ScRbTe2 (R-3m, rhombohedral); the study of doping limits (r²SCAN+rVV10, against HSE06's band edges); p-type doping limit above the VBM: -0.83 eV; n-type doping limit below the conduction band minimum: -0.63 eV
Ca3P2 (C2/m, monoclinic); the study of doping limits (r²SCAN, against HSE06's band edges); p-type doping limit above the VBM: 0.76 eV; n-type doping limit below the conduction band minimum: -0.30 eV
In8As6Te3 (Cm); the study of doping limits (r²SCAN+rVV10, against HSE06's band edges); p-type doping limit above the VBM: 0.65 eV; n-type doping limit below the conduction band minimum: -0.46 eV
ZnOHF (Pnma, orthorhombic); the study of doping limits (r²SCAN+rVV10, against HSE06's band edges); p-type doping limit above the VBM: 1.33 eV